First-principles data

| Crystal | Symmetry | System | Method | Remark | CBM effective mass [m_e] | measured |
|---|---|---|---|---|---|---|
| wurtzite CdSe | #186 | - | LDA | - | 0.04 | electron mass 0.13 m_e (mean value) |
| Ba2TiSnO6 | P4/mmm | at 8 GPa | GGA-PBEsol | doubtful | 0.40 | - |
| Al7Te10 | #155 | -1% (10-10) biaxial strain | LDA | doubtful: the k-points may have missed a band edge, or a crossing of bands | 0.71 | - |
| ordered K0.5Na0.5Br | #164 | - | r²SCAN | - | 0.36 | - |
| Zn4TeSSe2 | P3m1 | +2% biaxial strain in the (0001) plane, other dimensions held | LDA | - | 0.10 | - |
| Pb2Zn2S3Se | #156 | - | AM05+U | - | 0.72 | - |
| Mg4PCl5 | P-62m | - | WC | - | 0.32 | - |
| α-BiB3O6 | C2 | +1.5% biaxial strain in the (100) plane | GGA-PBEsol | - | 0.97 | - |
| MgHgZn2Te4 | #115 | - | PBE+D3 | - | 0.09 | - |
| HfSnGe4Si2O16 | #12 | +3% shear, axes [001] and [010] | GGA-PBEsol | - | 0.31 | - |
| W4S3Se5 | P3m1 | -2% biaxial strain in the (0001) plane | revTPSS | - | 0.47 | - |
| HfGeO4 | #65 | - | GGA-PBE | - | 0.36 | - |